Zr5IrZn4 in P4/mmm
functional: DFT (r2SCAN)
colour parameter L*: 80
CIELAB red-green coordinate a*: -2
b* coordinate in CIELAB colour space: 5
CIELAB chroma C*: 5

Y6PdAg5 in Cmmm
functional: DFT (r2SCAN)
colour parameter L*: 71
CIELAB red-green coordinate a*: 1
b* coordinate in CIELAB colour space: 10
CIELAB chroma C*: 10

NiCu2Al2 in C2/c
functional: DFT (r2SCAN)
colour parameter L*: 74
CIELAB red-green coordinate a*: -2
b* coordinate in CIELAB colour space: -4
CIELAB chroma C*: 5

Pr2Co6Al19 in C2/m
functional: DFT (r2SCAN)
colour parameter L*: 76
CIELAB red-green coordinate a*: 0.00
b* coordinate in CIELAB colour space: 1
CIELAB chroma C*: 1

Ti2Te in Cmcm
functional: DFT (r2SCAN)
colour parameter L*: 78
CIELAB red-green coordinate a*: 0.00
b* coordinate in CIELAB colour space: 1
CIELAB chroma C*: 1

Zr2CuAl in Amm2
functional: DFT (r2SCAN)
colour parameter L*: 75
CIELAB red-green coordinate a*: -2
b* coordinate in CIELAB colour space: 8
CIELAB chroma C*: 9

Y2NiAuAl6 in P4mm
functional: DFT (r2SCAN)
colour parameter L*: 80
CIELAB red-green coordinate a*: -1
b* coordinate in CIELAB colour space: 2
CIELAB chroma C*: 2

Mn6RuRh in P4/mmm
functional: DFT (r2SCAN)
colour parameter L*: 80
CIELAB red-green coordinate a*: 0.00
b* coordinate in CIELAB colour space: 1
CIELAB chroma C*: 1

Y6IrS5 in C2/m
functional: DFT (r2SCAN)
colour parameter L*: 64
CIELAB red-green coordinate a*: 12
b* coordinate in CIELAB colour space: 10
CIELAB chroma C*: 16

SrCu2SiP in I4mm
functional: DFT (r2SCAN)
colour parameter L*: 69
CIELAB red-green coordinate a*: -1
b* coordinate in CIELAB colour space: 0.00
CIELAB chroma C*: 1

BaAuZn in C2/m
functional: DFT (r2SCAN)
colour parameter L*: 79
CIELAB red-green coordinate a*: 1
b* coordinate in CIELAB colour space: 2
CIELAB chroma C*: 3

Sc4CSe2 in Cmmm
functional: DFT (r2SCAN)
colour parameter L*: 61
CIELAB red-green coordinate a*: 5
b* coordinate in CIELAB colour space: 1
CIELAB chroma C*: 5

L12 Hf3Al
functional: DFT (r2SCAN)
colour parameter L*: 83
CIELAB red-green coordinate a*: -3
b* coordinate in CIELAB colour space: 5
CIELAB chroma C*: 6

Sc4Rh7P6 in Im-3m
functional: DFT (r2SCAN)
colour parameter L*: 76
CIELAB red-green coordinate a*: -7
b* coordinate in CIELAB colour space: 2
CIELAB chroma C*: 7

Ta14AuS2 in R-3
functional: DFT (r2SCAN)
colour parameter L*: 79
CIELAB red-green coordinate a*: 1
b* coordinate in CIELAB colour space: 2
CIELAB chroma C*: 2

Sc2TiPd3 in Cmmm
functional: DFT (r2SCAN)
colour parameter L*: 69
CIELAB red-green coordinate a*: 12
b* coordinate in CIELAB colour space: 6
CIELAB chroma C*: 14

YAu2InGa in P4/nmm
functional: DFT (r2SCAN)
colour parameter L*: 75
CIELAB red-green coordinate a*: 3
b* coordinate in CIELAB colour space: 2
CIELAB chroma C*: 4

CrRh5Zn2 in I4/mmm
functional: DFT (r2SCAN)
colour parameter L*: 87
CIELAB red-green coordinate a*: 0.00
b* coordinate in CIELAB colour space: 0.00
CIELAB chroma C*: 0.00

Rh2GeAs in P2_1/m
functional: DFT (r2SCAN)
colour parameter L*: 78
CIELAB red-green coordinate a*: -2
b* coordinate in CIELAB colour space: 4
CIELAB chroma C*: 5

BaAg6Se4 in I4/mmm
functional: DFT (r2SCAN)
colour parameter L*: 63
CIELAB red-green coordinate a*: -1
b* coordinate in CIELAB colour space: 3
CIELAB chroma C*: 3

WNi4Pt in F-43m
functional: DFT (r2SCAN)
colour parameter L*: 86
CIELAB red-green coordinate a*: -4
b* coordinate in CIELAB colour space: 6
CIELAB chroma C*: 7

MgNiCu2 in I4/mmm
functional: DFT (r2SCAN)
colour parameter L*: 83
CIELAB red-green coordinate a*: -3
b* coordinate in CIELAB colour space: 3
CIELAB chroma C*: 4

Ce4O4S3 in Pbam
functional: DFT (r2SCAN)
colour parameter L*: 61
CIELAB red-green coordinate a*: -1
b* coordinate in CIELAB colour space: 1
CIELAB chroma C*: 1

LaNi3Ge2 in P6_3/mmc
functional: DFT (r2SCAN)
colour parameter L*: 75
CIELAB red-green coordinate a*: 2
b* coordinate in CIELAB colour space: 1
CIELAB chroma C*: 3

Mg2Pt2In in P4/mbm
functional: DFT (r2SCAN)
colour parameter L*: 87
CIELAB red-green coordinate a*: 1
b* coordinate in CIELAB colour space: 6
CIELAB chroma C*: 6

Sr2Mg4InSn3 in P-4m2
functional: DFT (r2SCAN)
colour parameter L*: 75
CIELAB red-green coordinate a*: -3
b* coordinate in CIELAB colour space: -7
CIELAB chroma C*: 8

Au3SiBi in Pmn2_1
functional: DFT (r2SCAN)
colour parameter L*: 83
CIELAB red-green coordinate a*: 0.00
b* coordinate in CIELAB colour space: -1
CIELAB chroma C*: 1

MgRuSn in I4mm
functional: DFT (r2SCAN)
colour parameter L*: 79
CIELAB red-green coordinate a*: -2
b* coordinate in CIELAB colour space: 5
CIELAB chroma C*: 5

Ti2CuGa2 in P4/mbm
functional: DFT (r2SCAN)
colour parameter L*: 78
CIELAB red-green coordinate a*: -2
b* coordinate in CIELAB colour space: 5
CIELAB chroma C*: 5

Rh2Ge3 in C2/m
functional: DFT (r2SCAN)
colour parameter L*: 76
CIELAB red-green coordinate a*: -1
b* coordinate in CIELAB colour space: 3
CIELAB chroma C*: 3

Nb5Ru6Ga in C2/m
functional: DFT (r2SCAN)
colour parameter L*: 81
CIELAB red-green coordinate a*: 0.00
b* coordinate in CIELAB colour space: -1
CIELAB chroma C*: 1

HfZrAs2Se2 in Imm2
functional: DFT (r2SCAN)
colour parameter L*: 72
CIELAB red-green coordinate a*: 0.00
b* coordinate in CIELAB colour space: 2
CIELAB chroma C*: 2